| formula | symmetry | method | remark | energy of mixing from ZrBr4 and HfBr4 in the P2/c structure [meV/atom] |
|---|---|---|---|---|
| monoclinic ordered Hf0.5Zr0.5Br4 | P2, No. 3 | B3PW91 | doubtful: it includes the strain energy of another functional's geometry | -0.135 |